Simulation summary

Within ωB97M-V/SMD//B3LYP-D4, the aqueous cleavage of the Si-Si bond of SiH2(SiH3)-SiH3 (a cluster model of silicon) by F⁻ (no further explicit waters, etchant at 1 mol/L, associative path) (remark: this method missed its lab check; with so few waters the separated reactants lie too high, so the etchant seems too reactive) is found to have an electronic energy of the adduct intermediate relative to the separated reactants of -51.2 kJ/mol and a ΔE_elec of the product complex vs. separated reactants of -7.2 kJ/mol.